DFT results

Measurements on TiO2 (anatase, I41/amd) find an ionisation energy of 7.3 eV (valence band maximum relative to vacuum). At the PBEsol level, the (100) surface of TiO2-II (Pbcn) (9.1 Å film) shows an IP of 7.79 eV.
According to PBE+D4, the (010) surface plane of ordered AlP0.5As0.25Sb0.25 (Cm) (thickness t = 8.1 Å) has an IP of 5.45 eV.
In the lab, the (110) surface of GaSb (F-43m) shows an ionisation energy of 4.76 eV (single crystal, (110) face, photoelectric threshold). At the LAK level, the (110) surface plane of GaSb (thickness t = 8.6 Å) shows an IP of 4.66 eV.
According to PBEsol+D3(BJ), the (0001) surface of 4H diamond (C) (P63/mmc) (8.3 Å film, hydrogen-capped) has an IP of 3.42 eV.